Computed values

With r²SCAN, we obtain for orthorhombic MnZn$_3$ (Pnma) a density of 7.38 g/cm³, an energy above competing phases of 52 meV/atom, a cohesive energy of 1.96 eV/atom and a states at Fermi level of 0.32 per eV per atom.
Calculations on Ba2ErRuO6 (Fm-3m) with r²SCAN yield a density of 7.39 g/cm³ and an energy above competing phases of -76 meV/atom.
Calculations on tetragonal BaNi$_2$P$_2$ (I4/mmm) with r²SCAN yield a density of 5.73 g/cm³, an energy above competing phases of -5 meV/atom, a cohesive energy of 4.51 eV/atom and a states at Fermi level of 0.66 per eV per atom.
Calculations on monoclinic oxygen monofluoride (C2) with r²SCAN+rVV10 yield a density of 2.14 g/cm³, an energy above competing phases of 10 meV/atom and a cohesive energy of 1.98 eV/atom. Experiment gives OF (solid) a density of 1.912 g/cm³ (108 K).